At the HSE06 level, Mg2CdSnO4 (space group Imm2) (remark: doubtful: it includes the strain energy of another functional's geometry) shows an enthalpy of formation of -1.67 eV per atom.
According to evGW0@PBEsol, C5H5ClIN (space group P21/m, no. 11) ([001] axis strained uniaxially by -1.5%) has a calculated electronic band gap of 4.83 eV.
According to LDA, RuCo4Ni3 (space group Pmmm, no. 47) has a magnetic moment of 0.82 μB/atom.
According to r2SCAN, Na3BrI2 (space group P1, no. 1) (Cm configuration, 56% heteroatomic pairs) (remark: doubtful: it includes the strain energy of another functional's geometry) has a relative energy E_rel (reference: Imm2 ordering) of 0.020 meV per atom.
According to GLLB-SC, PbCd2STe2 (space group Imm2, no. 44) (+0.5% (001) biaxial strain) has a calculated electronic band gap of 1.94 eV.
At the PBEsol level, RhCo5Ir3 (space group Imm2) (remark: doubtful) shows a density of states within about 0.2 eV of the Fermi energy of 1.349 states/eV per atom, a spin polarisation in the vicinity of the Fermi level of 0.07 % and a maximum site-projected spin moment of 0.952 μ_B.
At the r2SCAN level, LiZrNiIn (space group F-43m, no. 216) shows a calculated electronic band gap of 0.76 eV.
At the SevenNet-l3i5+D3(BJ) (machine-learned potential) level, Hf4SnS9Se (space group P3m1, no. 156) shows a Hill shear modulus of 26.48 GPa, an E_VRH of 66.06 GPa, a c11 of 130.8 GPa, a c12 of 36.36 GPa, a c13 of 15.63 GPa and a c33 of 48.29 GPa.